Formula & Space group & Functional & Result \\
\hline
Ag1 Pt1 Ti2 & P4/mmm & PBEsol & volume 15.6 Å³/atom \\
C1 N2 Ti3 & P21/m & PBEsol & density of states within about 0.4 eV of the Fermi level 0.362 states/eV per atom \\